{"formula": "BiIrTe6 (bismuth iridium telluride)", "sg": "No. 148", "xc": "DFT-r2SCAN", "computed band gap [eV]": 0.00}
{"formula": "Tl2AlGe3SiBO12", "sg": "I-4", "xc": "DFT-r2SCAN", "volume [Å³/atom]": 14.7}
{"formula": "MoAlGe (molybdenum aluminum germanide)", "sg": "No. 153", "xc": "r2SCAN, with independent particles", "film's extinction coefficient k at 365 nm": 2.34, "film's refractive index n at 365 nm": 3.88}
{"formula": "Ge5O6", "sg": "No. 216", "xc": "DFT-r2SCAN", "volume [Å³/atom]": 21.5}
{"formula": "KU2S6", "sg": "R32", "xc": "DFT-r2SCAN", "formation energy [eV/atom]": -1.37}
{"formula": "HfRhCu2", "sg": "I4/mmm", "xc": "Eliashberg theory (on r2SCAN's linear response, with PBEsol's spin-orbit correction)", "Sommerfeld coefficient γ in r2SCAN, with any correction for spin-orbit coupling [mJ/(mol K²)]": 3.76, "superconducting temperature by anisotropic Eliashberg theory in r2SCAN, with any correction for spin-orbit coupling [K]": 0.0, "electron-phonon coupling λ": 0.20, "superconducting temperature by isotropic Eliashberg theory in r2SCAN, with any correction for spin-orbit coupling [K]": 0.0, "product of λ and the phonons' mean square energy in r2SCAN, with any correction for spin-orbit coupling [meV²]": 52, "logarithmic mean energy of the phonons that couple in r2SCAN, with any correction for spin-orbit coupling [meV]": 13.0}
{"formula": "Hf3TaC2N2(01-15)", "sg": "No. 166", "xc": "DFT-r2SCAN", "surface energy [J/m2]": 2.15}
{"formula": "Sc2TiS5", "sg": "C2", "case": "(100) surface", "xc": "DFT-r2SCAN", "ionization potential [eV]": 6.19}